Compound, Space group, System, Method, Remark, Result, experiment
Mg3RuC4, Immm, "(100) surface, 5.1 Å film", PBEsol, -, work function Φ 4.09 eV, -
MgZrNi2In, Cmmm, -, PBE, doubtful: it includes the strain energy of another functional's geometry, E_form -0.31 eV atom⁻¹, -
copper chromium disulfide (CuCrS₂), "R3m, No. 160", "(112̄0) facet, 3.5 Å thick film", PBEsol, -, mean NN distance 2.218 angstrom; distance between the top and bottom atomic planes of the slab 2.148 angstrom; minimum distance between any two atoms 2.205 angstrom, -
palladium diarsenide (PdAs₂), "C2/c, No. 15", -, LDA, -, lattice constant a 6.935 angstrom; cell length b 6.175 angstrom; lattice parameter c 6.172 angstrom; volumetric mass density 7.500 g/cm³; mean NN distance 2.413 angstrom; conventional unit-cell parameter β 120.8 degrees, "PdAs2 (pyrite, Pa-3): density = 7.94 g/cm³ (298 K)"
CoCuSi₄, "R3̄m, No. 166", -, PBEsol, -, lattice constant a 3.845 angstrom; lattice parameter c 18.79 angstrom; volumetric mass density 4.864 g/cm³; mean NN distance 2.306 angstrom; minimum distance between any two atoms 2.269 angstrom, -
Ti₈Mn₄BeOs₃, "Pm3̄m, No. 221", -, PBE, -, Debye temperature (elastic) 388.3 K, -
rock-salt BaSe, Fm-3m, "(110) surface, 6.9 Å film", PBEsol+D3, doubtful: it includes the strain energy of another functional's geometry, surface energy γ 0.82 J/m2, -
CoSbO4, Imma, "(110) surface, 8.4 Å film", PBEsol, -, surface energy γ 1.08 J/m2, -
Ca₃MnO₄, "C2/m, No. 12", "(010) facet, 8.3 Å thick film", PBE+U, -, E_vac − E_CBM 0.85 eV, -
ordered Ta₀.₅Nb₀.₅PO₅, "P4mm, No. 99", -, LAK, -, conduction-band effective mass 1.71 mₑ, -
Na₄HgP₂, "R3̄m, No. 166", "C_P, 1 of 8 replaced", PBEsol, -, net spin magnetic moment per cell 1 Bohr magnetons; maximum local spin moment 0.349 Bohr magnetons, -
ordered Mg₀.₇₅Zn₀.₂₅S, "P6̄m2, No. 187", "In_Zn, 1 of 4 replaced", PBEsol, -, substitution energy E_sub 0.89 eV, -
Zr₃O, "P6₃22, No. 182", "W_Zr, 1 of 18 replaced", PET-OMAD-S (machine-learned potential), -, substitution energy E_sub 2.09 eV, -
Al₃PAs₂, "I4̄m2, No. 119", "(100) facet, 7.9 Å thick film", PBEsol, -, mean NN distance 2.394 angstrom; distance between the top and bottom atomic planes of the slab 6.496 angstrom; minimum distance between any two atoms 2.340 angstrom, -
tungsten(IV) oxide (WO₂), "R3m, No. 160", "two-dimensional (2D) nanosheet, number of layers: 1", PBE+D3(BJ), -, mean NN distance 2.054 angstrom; z_max − z_min of the atomic positions 2.485 angstrom; lattice constant a 2.832 angstrom, -
ordered W₀.₅Mo₀.₅GeSi, "Cmmm, No. 65", "(010) facet, 8.1 Å thick film", PBE, -, surface energy γ 1.63 J/m2, -
2H-tantalum disulphide, -, "two-dimensional (2D) nanosheet, 2 layers thick", PBE+D3(BJ), -, N(E) within ~0.2 eV of EF 0.739 states/eV per atom, -
RbKSn₂O₃, "R3̄m, No. 166", -, PBE+D3(BJ), -, Debye temperature (elastic) 245.2 K, -
MoCrC₂, "P6₃/mmc, No. 194", "vanadium substituting for Mo, 1 of 8 replaced", r2SCAN, -, N(E) within ~0.4 eV of EF 0.393 states/eV per atom, -
orthorhombic silicon(IV) sulfide, -, "P_S, 1 of 24 replaced", HSE06@PBE, doubtful, theoretical maximum gap around the Fermi energy 1.693 eV, -
Al5BP6, P31m, -, PBE, -, volumetric mass density 2.400 g/cm³; mean NN distance 2.217 angstrom; lattice constant a 6.536 angstrom; lattice parameter c 6.202 angstrom; mean B–neighbor distance (4 nearest neighbors) 2.029 angstrom; mean Al–neighbor distance (4 nearest neighbors) 2.382 angstrom, -
Ni₂AlBi, "Pmn2₁, No. 31", "(100) facet, 7.9 Å thick film", LDA, -, mean NN distance 2.432 angstrom; distance between the top and bottom atomic planes of the slab 6.346 angstrom; minimum distance between any two atoms 2.336 angstrom, -
TiWSi4, Amm2, "(010) surface, 6.7 Å film", PBEsol, -, mean NN distance 2.514 angstrom; distance between the top and bottom atomic planes of the slab 5.567 angstrom; minimum distance between any two atoms 2.449 angstrom, -
InGaAsBi, "R3m, No. 160", "(112̄0) facet, 13.2 Å thick film", PBE0, -, "theoretical direct gap Eg,dir 1.274 eV", -